| Crystal | Symmetry | System | Method | Computed band gap [eV] |
|---|---|---|---|---|
| Sn3PbS2Se2 | - | sheet, +0.75% biaxial strain in its plane | PBE0@PBE | 2.4 |
| LiSbSe2 | R-3m, rhombohedral | - | GW (G0W0 from PBE) | 1.0 |